formula; symmetry; method; volume [Å3/atom]
AlNbTi; P6₃/mmc, No. 194; r²SCAN; 16.7
CdSb7As; P3m1; PBEsol; 27.7